DFT results

SrGaPO in P3m1 was studied in r²SCAN, where its mean electron mass equals 0.30 electron masses.
Within rMGGAC, Na₂S₂O₅ in P2₁/m is found to have a mean electron mass of 1.87 electron masses.
La₂CrMoO₈ in C2 was studied in HSE (remark: doubtful), where its mean electron mass equals 2.20 electron masses.
Sr₄AsI₅ in C2/m was studied in rev-vdW-DF2 (remark: doubtful), where its mean electron mass equals 0.47 electron masses.
ordered MoS₁.₇₅Se₀.₂₅ in Cm was studied in rVV10 (remark: doubtful), where its mean electron mass equals 0.68 electron masses.
Within HSE, CdGaAsS in R3m is found to have a mean electron mass of 0.09 electron masses.
Within r2SCAN+D4, CsRbK₂ZnSb₂ in R3m is found to have a mean electron mass of 0.27 electron masses.
Within GGA-PBEsol, LiBaSeH in P4/nmm is found to have a mean electron mass of 0.39 electron masses.